{"formula": "gas-phase reaction Hf(CH3CH(CH3)O)4 + SiH3OH → Hf(CH3CH(CH3)O)3(OSiH3) + CH3CH(CH3)OH", "case": "second reactant: a molecular model of a lone silanol, in its smallest model; surface modeled: silica", "xc": "transition-state theory with Eckart tunneling on ωB97M-V//ωB97X-D3(BJ)", "remark": "not checked against measurements; overstated, as the saddle lies below the reactants", "log10 of the high-pressure-limit rate constant (cm³ molecule⁻¹ s⁻¹) at 100 °C": -11.6, "log10 of the high-pressure-limit rate constant (cm³ molecule⁻¹ s⁻¹) at 200 °C": -12.8, "log10 of the high-pressure-limit rate constant (cm³ molecule⁻¹ s⁻¹) at 300 °C": -13.5, "log10 of the high-pressure-limit rate constant (cm³ molecule⁻¹ s⁻¹) at 400 °C": -14.0}
{"formula": "gaseous GeF4(py)⁺", "case": "doublet, in loosely held pieces, cation of: tetrafluoro(pyridine)germanium", "xc": "ωB97X-D3(BJ)", "ZPE correction [eV]": 2.682}
{"formula": "D022 Al₃Ta", "sg": "I4/mmm, no. 139", "case": "(001) top surface, current in that plane and perpendicular to [100], single crystal with fully diffuse surfaces, D022 structure", "xc": "r2SCAN + a Boltzmann size-effect model", "remark": "not checked against measurements; its bulk resistivity comes from a calculation that missed its lab check", "film resistivity ρ at t = 5 nm, T = 295 K [uOhm cm]": 57.2, "film resistivity ρ at t = 10 nm, T = 295 K [uOhm cm]": 41.5, "film resistivity ρ at t = 20 nm, T = 295 K [uOhm cm]": 32.8}
{"formula": "the gas-phase ion-pair formation e⁻ + SiHF2Br → SiHF2⁺ + Br⁻ + e⁻", "xc": "ωB97M-V//ωB97X-D3(BJ)", "remark": "not checked against measurements", "0 K thermochemical limit for the reaction [eV]": 9.25}
{"formula": "3C-SiC (F-43m) containing 1.8×10²¹ cm⁻³ of substitutional B_C (3.7% of the C sublattice)", "case": "periodic array of neutral dopants, at the undoped r2SCAN lattice, no spin-orbit coupling", "xc": "TASK on r2SCAN geometries", "remark": "not checked against measurements; its carriers are neither clearly free nor bound; the valence band edge is ill-defined", "calculated average position of the spin-majority impurity-derived gap band with respect to the valence band top [eV]": 0.12, "calculated low-energy edge of the spin-majority impurity band (IB) in the forbidden gap, measured from the VB top [eV]": -0.04, "calculated height of the majority-spin in-gap dopant band top above the VB edge [eV]": 0.34, "fractional occupation of the majority-spin impurity band in the band gap [%]": 95, "B-projected weight of the in-gap impurity band (majority spin) [%]": 17, "degree of localisation of the majority-spin in-gap impurity band on the atoms neighbouring B [%]": 16}
{"formula": "gas-phase reaction MgCpEt → MgCp + Et", "xc": "a collision-limit estimate on r2SCAN-D4//PBE0-D3(BJ)", "remark": "not checked against measurements", "upper limit of log10 k∞ (k∞ in s⁻¹) at 200 °C": -4.9, "upper limit of log10 k∞ (k∞ in s⁻¹) at 300 °C": -0.8, "upper limit of log10 k∞ (k∞ in s⁻¹) at 400 °C": 2.0}
{"formula": "SiHBr* → SiH* + Br* on C49 TiSi₂(021) (Si-terminated, a < c < b setting)", "xc": "harmonic transition-state theory on optB88-vdW//rev-vdW-DF2", "remark": "the same calculation in rev-vdW-DF2 missed its lab check on barriers", "log10(k_1/s⁻¹), forward step, T = 200 °C": 11.1, "log10(k_1/s⁻¹), forward step, T = 300 °C": 11.4, "log10(k_1/s⁻¹), forward step, T = 400 °C": 11.6, "log10 of the reverse rate constant in s⁻¹ at 300 °C, per site at unit coverages": 6.0}
{"formula": "pristine Pt(111)", "case": "reaction Hf(MeCp)2Me2 → Hf(MeCp)2Me* + Me* (Hf(MeCp)2Me2 = dimethylbis(methylcyclopentadienyl)hafnium), 1.07 nm² cell", "xc": "r2SCAN+rVV10", "remark": "this method missed its lab check on barriers; its electronic state is in doubt", "TS energy relative to separated reactants [eV]": -2.04}